DFT results

crystal; case; theory; remark; result
AlH(CH3)2* → AlH(CH3)* + CH3* on the Al/Ni-terminated NiAl(110) surface with 12.8 preadsorbed Al atoms/nm²; supercell area of 0.94 nm²; harmonic transition-state theory on optB88-vdW//rev-vdW-DF2; "the same calculation in rev-vdW-DF2 missed its lab check on clean surfaces' barriers; the surface itself rearranges"; "base-10 logarithm of the forward reaction rate constant in s⁻¹ at 200 °C 9.7; base-10 logarithm of the forward reaction rate constant in s⁻¹ at 300 °C 10.2; base-10 logarithm of the forward reaction rate constant in s⁻¹ at 400 °C 10.5; reactive sticking coefficient at 300 °C (log10) 0.0"
reaction Mo((CH3)3CN)* → MoN* + CH3C(CH3)CH3* on Mo/N-terminated β-Mo2N(001); -; harmonic transition-state theory on RPBE//rev-vdW-DF2; "the program warned about an electronic state; the barrier may be too low, as DFT didn't follow the whole path"; "base-10 logarithm of the forward reaction rate constant in s⁻¹ at 200 °C -0.5; base-10 logarithm of the forward reaction rate constant in s⁻¹ at 300 °C 1.9; base-10 logarithm of the forward reaction rate constant in s⁻¹ at 400 °C 3.6"
N2* → 2 N* on Ir(211); -; harmonic transition-state theory on optB88-vdW//rev-vdW-DF2; "the same calculation in rev-vdW-DF2 missed its lab check on barriers; a much lower path may exist"; "base-10 logarithm of the forward reaction rate constant in s⁻¹ at 200 °C -5.3; base-10 logarithm of the forward reaction rate constant in s⁻¹ at 300 °C -2.4; base-10 logarithm of the forward reaction rate constant in s⁻¹ at 400 °C -0.3; base-10 logarithm of the per-site reverse rate constant in s⁻¹ at 300 °C and unit coverages -3.7; reactive sticking coefficient at 300 °C (log10) -9.7"
iodine loss from adsorbed SiHI (SiHI* → SiH* + I*) on the Si/Ti-terminated C54-TiSi2(131) slab with bulk axes a < b < c; -; harmonic transition-state theory on optB88-vdW//rev-vdW-DF2; the same calculation in rev-vdW-DF2 missed its lab check on barriers; "base-10 logarithm of the forward reaction rate constant in s⁻¹ at 200 °C 12.1; base-10 logarithm of the forward reaction rate constant in s⁻¹ at 300 °C 12.1; base-10 logarithm of the forward reaction rate constant in s⁻¹ at 400 °C 12.2; base-10 logarithm of the per-site reverse rate constant in s⁻¹ at 300 °C and unit coverages 7.2"
step in which adsorbed CH3 and adsorbed O react to give adsorbed CH2 and adsorbed OH on Mo(111); -; harmonic transition-state theory on rev-vdW-DF2; this method missed its lab check on barriers; "common logarithm of the rate constant of the forward reaction in s⁻¹ per site, at 200 °C and unit coverages 2.6; common logarithm of the rate constant of the forward reaction in s⁻¹ per site, at 300 °C and unit coverages 4.4; common logarithm of the rate constant of the forward reaction in s⁻¹ per site, at 400 °C and unit coverages 5.6; base-10 logarithm of the per-site reverse rate constant in s⁻¹ at 300 °C and unit coverages 8.7"
dissociation of adsorbed RuOF into adsorbed RuO and F on I-precovered Ru(0001) (5.9 I atoms per nm²); supercell area of 1.02 nm²; harmonic transition-state theory on RPBE//rev-vdW-DF2; the barrier may be too low, as DFT didn't follow the whole path; "base-10 logarithm of the forward reaction rate constant in s⁻¹ at 200 °C 1.9; base-10 logarithm of the forward reaction rate constant in s⁻¹ at 300 °C 3.7; base-10 logarithm of the forward reaction rate constant in s⁻¹ at 400 °C 4.9; base-10 logarithm of the per-site reverse rate constant in s⁻¹ at 300 °C and unit coverages 1.6"
loss of one H atom from adsorbed CH3CH2CH2 to the surface, forming CH3CH2CH* and H*, on Al-terminated Al3Ti(110); -; harmonic transition-state theory on RPBE//rev-vdW-DF2; -; "base-10 logarithm of the forward reaction rate constant in s⁻¹ at 200 °C 0.4; base-10 logarithm of the forward reaction rate constant in s⁻¹ at 300 °C 2.6; base-10 logarithm of the forward reaction rate constant in s⁻¹ at 400 °C 4.1; base-10 logarithm of the per-site reverse rate constant in s⁻¹ at 300 °C and unit coverages 6.6"
surface reaction C5* (ring) → CCCCC* on Rh(111); ring-C5: a ring of bare carbon atoms; harmonic transition-state theory on rev-vdW-DF2; this method missed its lab check on barriers; "base-10 logarithm of the forward reaction rate constant in s⁻¹ at 200 °C 10.4; base-10 logarithm of the forward reaction rate constant in s⁻¹ at 300 °C 10.9; base-10 logarithm of the forward reaction rate constant in s⁻¹ at 400 °C 11.3; log10 kb(300 °C) in s⁻¹, backward reaction -4.8"
decomposition of chemisorbed or physisorbed CHCHCH to surface-bound CHCHC and H on Hf/N-terminated HfN(100); -; harmonic transition-state theory on r²SCAN+rVV10//rev-vdW-DF2; "the same calculation in rev-vdW-DF2 missed its lab check on barriers; the program warned about an electronic state; a much lower path may exist"; "base-10 logarithm of the forward reaction rate constant in s⁻¹ at 200 °C -3.9; base-10 logarithm of the forward reaction rate constant in s⁻¹ at 300 °C -1.0; base-10 logarithm of the forward reaction rate constant in s⁻¹ at 400 °C 1.1; base-10 logarithm of the per-site reverse rate constant in s⁻¹ at 300 °C and unit coverages 3.4"
loss of one H atom from adsorbed SiH2Br2 to the surface, forming SiHBr2* and H*, on Si-terminated TaSi2(10-12); -; harmonic transition-state theory on RPBE//rev-vdW-DF2; it probably has a faster way to split; "base-10 logarithm of the forward reaction rate constant in s⁻¹ at 200 °C 13.0; base-10 logarithm of the forward reaction rate constant in s⁻¹ at 300 °C 13.0; base-10 logarithm of the forward reaction rate constant in s⁻¹ at 400 °C 13.1; base-10 logarithm of the per-site reverse rate constant in s⁻¹ at 300 °C and unit coverages 10.1; reactive sticking coefficient at 300 °C (log10) -4.0"
reaction Cu(dmap)2* → Cu(dmap)* + dmap* on Al-terminated θ-CuAl2(001) precovered with 3.8 CH3 per nm²; 1.83 nm² cell, dmap: 1-dimethylamino-2-propoxide; harmonic transition-state theory on r²SCAN+rVV10//rev-vdW-DF2; "the same calculation in rev-vdW-DF2 missed its lab check on clean surfaces' barriers; the surface itself rearranges; the layer rearranges into a higher form than its reference, and a lower one may exist; the saddle has no imaginary mode on a rigid slab; the search may have missed a lower arrangement of the layer; may be too fast, as any rise to the separated fragments isn't counted"; "base-10 logarithm of the forward reaction rate constant in s⁻¹ at 200 °C 12.2; base-10 logarithm of the forward reaction rate constant in s⁻¹ at 300 °C 12.3; base-10 logarithm of the forward reaction rate constant in s⁻¹ at 400 °C 12.3"
the reaction Ir(CH2CHCH2)3* → Ir(CH2CHCH2)2* + CH2CHCH2* on Si-terminated IrSi(011) (axes b < a < c); -; harmonic transition-state theory on r²SCAN+rVV10//rev-vdW-DF2; "the same calculation in rev-vdW-DF2 missed its lab check on barriers; the barrier may be far too high, as the path may not begin at the reactant's lowest pose; DFT didn't follow the whole path"; "base-10 logarithm of the forward reaction rate constant in s⁻¹ at 200 °C 5.3; base-10 logarithm of the forward reaction rate constant in s⁻¹ at 300 °C 6.6; base-10 logarithm of the forward reaction rate constant in s⁻¹ at 400 °C 7.5; base-10 logarithm of the per-site reverse rate constant in s⁻¹ at 300 °C and unit coverages -12.2; reactive sticking coefficient at 300 °C (log10) 0.0"
the reaction SiI2N(C(CH3)(NCH3))(CH3)* → Me-amd* + SiI2* on Ru/Si-terminated CsCl-type RuSi(110); Me-amd: N,N'-dimethylacetamidinate; harmonic transition-state theory on optB88-vdW//rev-vdW-DF2; "the same calculation in rev-vdW-DF2 missed its lab check on barriers; further bonds break past the saddle"; "base-10 logarithm of the forward reaction rate constant in s⁻¹ at 200 °C 7.2; base-10 logarithm of the forward reaction rate constant in s⁻¹ at 300 °C 8.1; base-10 logarithm of the forward reaction rate constant in s⁻¹ at 400 °C 8.7; base-10 logarithm of the per-site reverse rate constant in s⁻¹ at 300 °C and unit coverages 11.6"
surface reaction CHNH2(a) → CNH2(a) + H(a) on the Si termination of hexagonal MoSi2(10-11); -; harmonic transition-state theory on rev-vdW-DF2; this method missed its lab check on barriers; "base-10 logarithm of the forward reaction rate constant in s⁻¹ at 200 °C 7.8; base-10 logarithm of the forward reaction rate constant in s⁻¹ at 300 °C 8.9; base-10 logarithm of the forward reaction rate constant in s⁻¹ at 400 °C 9.7; base-10 logarithm of the per-site reverse rate constant in s⁻¹ at 300 °C and unit coverages 7.6"
NO_ads → N_ads + O_ads on IrAl(110), Al/Ir-terminated; -; harmonic transition-state theory on optB88-vdW//rev-vdW-DF2; the same calculation in rev-vdW-DF2 missed its lab check on barriers; "base-10 logarithm of the forward reaction rate constant in s⁻¹ at 200 °C 9.1; base-10 logarithm of the forward reaction rate constant in s⁻¹ at 300 °C 9.6; base-10 logarithm of the forward reaction rate constant in s⁻¹ at 400 °C 9.9; base-10 logarithm of the per-site reverse rate constant in s⁻¹ at 300 °C and unit coverages -6.8"
the reaction CH2C(CH2)O* + O* → CH2C(CH)O* + OH* on Cu(111); -; harmonic transition-state theory on r²SCAN+rVV10//rev-vdW-DF2; the same calculation in rev-vdW-DF2 missed its lab check on barriers; "common logarithm of the rate constant of the forward reaction in s⁻¹ per site, at 200 °C and unit coverages 0.8; common logarithm of the rate constant of the forward reaction in s⁻¹ per site, at 300 °C and unit coverages 2.9; common logarithm of the rate constant of the forward reaction in s⁻¹ per site, at 400 °C and unit coverages 4.4; base-10 logarithm of the per-site reverse rate constant in s⁻¹ at 300 °C and unit coverages 6.3"